[LDA on r2SCAN+rVV10 geometries] unsupported (101) nanosheet comprising 6 cationic layers of t-Hf0.5Zr0.5O2 (P42/nmc), hkl in the 3.6 × 3.6 × 5.2 Å setting, alternating-plane Hf/Zr ordering, unpassivated, 2 Lu-substituted Hf sites and 1 O vacancy per 45 Å² cell, dopants in the first cation layer from the surface (remark: not checked against measurements; the doped film is only metastable): E_sol(Lu), bixbyite Lu2O3 consumed, monoclinic HfO2 released = -0.474 eV per Lu, ΔE_vac(doped) − ΔE_vac(undoped) with ΔE_vac taken as dopant-side face minus far face = -0.33 eV